First-principles data

| compound | symmetry | system | functional | remark | result |
|---|---|---|---|---|---|
| K2SnSeTe | P21/m | - | r2SCAN-L | - | hole mass (harmonic mean over directions) 0.504 m_e |
| cubic AgScKFrCl6 | F-43m | - | PBEsol | - | hole mass (harmonic mean over directions) 0.832 m_e; highest zone-centre vibration of the computed cell 300.8 cm⁻¹ |
| Rb3KZn2SnPb | Pm | - | r2SCAN | - | hole mass (harmonic mean over directions) 1.101 m_e; energy of mixing from Rb3KZn2Pb2 and Rb3KZn2Sn2 in the Pm structure 0.297 meV/atom |
| monoclinic NaK2H3Cl6 | C2/m | - | TM | doubtful | hole mass (harmonic mean over directions) 1.606 m_e |
| monoclinic AlCuSeTe | Cc | - | PBEsol | - | hole mass (harmonic mean over directions) 0.260 m_e; shear modulus (Hill average) 27.25 GPa; Young's modulus (Hill average) 71.64 GPa; Poisson's ratio (Hill average) 0.315; longitudinal speed of sound in a polycrystal 4.426 km/s; transverse speed of sound in a polycrystal 2.302 km/s |
| monoclinic Cs5F4Cl | C2/m | - | PBEsol | doubtful | hole mass (harmonic mean over directions) 4.900 m_e |
| tetragonal Al2SrS4 | I422 | - | HSE06 | - | hole mass (harmonic mean over directions) 1.304 m_e; shear modulus (Hill average) 23.49 GPa; Young's modulus (Hill average) 58.27 GPa; elastic constant C11 55.53 GPa; elastic constant C12 22.51 GPa; elastic constant C13 17.83 GPa |
| orthorhombic Pb4Ca2Se3S3 | Pmmm | - | r2SCAN-L | - | hole mass (harmonic mean over directions) 0.308 m_e; median energy of the optical transitions 3.750 eV |
| rhombohedral SnGe4S2Se3 | R3m | - | r2SCAN-L | doubtful: the gap is so narrow that the bands may be inverted | hole mass (harmonic mean over directions) 0.206 m_e |
| AlGaGe2Se2 | P2/m | - | r2SCAN+D3(BJ) | - | hole mass (harmonic mean over directions) 0.195 m_e; shear modulus (Hill average) 23.17 GPa; Young's modulus (Hill average) 57.52 GPa; energy of mixing from GaGeSe and AlGeSe in the R-3m structure -3.526 meV/atom; Poisson's ratio (Hill average) 0.241 |
| tetragonal Cu4Sr4SOSe2F4 | I4mm | - | AM05 | doubtful | hole mass (harmonic mean over directions) 0.848 m_e |
| monoclinic WSSe | Pm | isolated sheet, 2L | GLLB-SC | - | hole mass (harmonic mean over directions) 1.162 m_e |
| CoCl3 | C2/m | sheet, 1 layer | GLLB-SC | - | hole mass (harmonic mean over directions) 4.381 m_e |
| monoclinic Au2RbCsSSe | Pm | - | r2SCAN | doubtful: two programs disagree under PBEsol | hole mass (harmonic mean over directions) 0.393 m_e |
| tetragonal Ta2AgNaN4 | I-4 | - | HSE12s | - | hole mass (harmonic mean over directions) 1.077 m_e; energy of mixing from NaTaN2 and AgTaN2 in the I-42d structure -1.322 meV/atom |
| orthorhombic Zn3BeSe2S2 | Cmm2 | - | OFR2 | - | hole mass (harmonic mean over directions) 0.429 m_e; energy of mixing from BeZn3Se4 and BeZn3S4 in the P-43m structure 10.30 meV/atom |
| Rb2GeBr2I2 | I4/mmm | - | TM | - | hole mass (harmonic mean over directions) 0.199 m_e |
| monoclinic Ag2Li4NaKI8 | Cm | - | HISS | - | hole mass (harmonic mean over directions) 1.507 m_e; energy of mixing from NaLi2AgI4 and KLi2AgI4 in the Aem2 structure 3.226 meV/atom |
| monoclinic ZrTl4Se4 | C2/m | - | rev-vdW-DF2 | doubtful | hole mass (harmonic mean over directions) 0.486 m_e |
| monoclinic SnBa2Te3 | C2/c | - | r2SCAN | doubtful | hole mass (harmonic mean over directions) 1.270 m_e |
| rhombohedral Hg3CdSe3Te | R3m | - | TASK | - | hole mass (harmonic mean over directions) 0.085 m_e |
| orthorhombic ZrCa2O4 | Pbam | - | SCAN+rVV10 | - | hole mass (harmonic mean over directions) 1.732 m_e |
| tetragonal Ga2Te5 | I4/m | - | LDA | - | hole mass (harmonic mean over directions) 0.257 m_e |
| rhombohedral Mg2SeI2 | R-3m | - | r2SCAN+rVV10 | - | hole mass (harmonic mean over directions) 0.623 m_e |